Simulation summary

crystal	case	theory	remark	specific resistance (resistance × area) [fΩ m²]	mean reflection coefficient for electrons [%]	conductance per area from the Landauer formula [×10¹⁵ S/m²]
Al-terminated θ-CuAl2(110)/Si/Al2-terminated θ-CuAl2(110) junction with 8.2 Si atoms/nm²	from bottom to top, no twist between close-packed directions	LAK + Landauer transport	the same calculation in r2SCAN missed its lab check on sharp joins of pure metals; an idealized interface	0.808	41.6	0.5146